At the rev-vdW-DF2 level, Mo(C6H6)2/Mo(110) (remark: this method missed its lab check on binding energies) shows a harmonic free energy of adsorption at 10 Pa (200 °C) of -0.88 eV, a harmonic free energy of adsorption at 10 Pa (300 °C) of -0.63 eV and a harmonic free energy of adsorption at 10 Pa (400 °C) of -0.39 eV.
At the RPBE//rev-vdW-DF2 level, Al(CH3)Cl2 adsorbed on Rh(211) (remark: the same calculation in rev-vdW-DF2 missed its lab check on binding energies; some starts fell apart, so it may be short-lived) shows a harmonic free energy of adsorption at 10 Pa (200 °C) of 0.00 eV, a harmonic free energy of adsorption at 10 Pa (300 °C) of 0.27 eV and a harmonic free energy of adsorption at 10 Pa (400 °C) of 0.54 eV.
According to rev-vdW-DF2, AlH3/W(110) (remark: this method missed its lab check on binding energies) has a harmonic free energy of adsorption at 10 Pa (200 °C) of -2.29 eV, a harmonic free energy of adsorption at 10 Pa (300 °C) of -2.06 eV and a harmonic free energy of adsorption at 10 Pa (400 °C) of -1.82 eV.
According to r²SCAN+rVV10//rev-vdW-DF2, TaCp(CO)4 adsorbed on Al-terminated Al3Ta(110) (remark: the same calculation in rev-vdW-DF2 missed its lab check on binding energies) has a harmonic free energy of adsorption at 10 Pa (200 °C) of 0.49 eV, a harmonic free energy of adsorption at 10 Pa (300 °C) of 0.79 eV and a harmonic free energy of adsorption at 10 Pa (400 °C) of 1.09 eV.
According to optB88-vdW//rev-vdW-DF2, CH3C(CH3)NCCH adsorbed on Co/Si-terminated CoSi(100) (remark: the same calculation in rev-vdW-DF2 missed its lab check on binding energies) has a harmonic free energy of adsorption at 10 Pa (200 °C) of -1.02 eV, a harmonic free energy of adsorption at 10 Pa (300 °C) of -0.71 eV and a harmonic free energy of adsorption at 10 Pa (400 °C) of -0.40 eV.
At the r²SCAN+rVV10//rev-vdW-DF2 level, CH2NH adsorbed on Si-terminated C54-TiSi2(111) (remark: the same calculation in rev-vdW-DF2 missed its lab check on binding energies) shows a harmonic free energy of adsorption at 10 Pa (200 °C) of -0.59 eV, a harmonic free energy of adsorption at 10 Pa (300 °C) of -0.31 eV and a harmonic free energy of adsorption at 10 Pa (400 °C) of -0.05 eV.
According to r²SCAN+rVV10//rev-vdW-DF2, Zn(C2H5)(hfac) adsorbed on Ir(111) (hfac: hexafluoroacetylacetonate) (remark: the same calculation in rev-vdW-DF2 missed its lab check on binding energies; some starts fell apart, so it may be short-lived) has a harmonic free energy of adsorption at 10 Pa (200 °C) of -1.87 eV, a harmonic free energy of adsorption at 10 Pa (300 °C) of -1.53 eV and a harmonic free energy of adsorption at 10 Pa (400 °C) of -1.19 eV.
At the RPBE//rev-vdW-DF2 level, the cyclo-C(CHCH2)CHCHCHCHCH adsorption structure on Ru(0001) (remark: the same calculation in rev-vdW-DF2 missed its lab check on binding energies) shows a harmonic free energy of adsorption at 10 Pa (200 °C) of 0.13 eV, a harmonic free energy of adsorption at 10 Pa (300 °C) of 0.45 eV and a harmonic free energy of adsorption at 10 Pa (400 °C) of 0.76 eV.
According to rev-vdW-DF2, the adsorbed CH3OH species on the N-terminated (10-11) facet of ε-phase TaN (remark: this method missed its lab check on binding energies) has a harmonic free energy of adsorption at 10 Pa (200 °C) of -0.27 eV, a harmonic free energy of adsorption at 10 Pa (300 °C) of -0.03 eV and a harmonic free energy of adsorption at 10 Pa (400 °C) of 0.20 eV.
At the rev-vdW-DF2 level, SiCl2I2 adsorbed on Si-terminated hexagonal MoSi2(10-11) (remark: this method missed its lab check on binding energies) shows a harmonic free energy of adsorption at 10 Pa (200 °C) of 0.70 eV, a harmonic free energy of adsorption at 10 Pa (300 °C) of 0.96 eV and a harmonic free energy of adsorption at 10 Pa (400 °C) of 1.23 eV.
At the optB88-vdW//rev-vdW-DF2 level, MoF3 adsorbed on the (110) facet of Mo3Si with Si as the terminating layer (remark: the same calculation in rev-vdW-DF2 missed its lab check on binding energies) shows a harmonic free energy of adsorption at 10 Pa (200 °C) of -2.30 eV, a harmonic free energy of adsorption at 10 Pa (300 °C) of -2.02 eV and a harmonic free energy of adsorption at 10 Pa (400 °C) of -1.74 eV.
According to rev-vdW-DF2, SiClF3 adsorbed on the Ni/Si-terminated NiSi(111) surface (remark: this method missed its lab check on binding energies) has a harmonic free energy of adsorption at 10 Pa (200 °C) of 0.88 eV, a harmonic free energy of adsorption at 10 Pa (300 °C) of 1.10 eV and a harmonic free energy of adsorption at 10 Pa (400 °C) of 1.33 eV.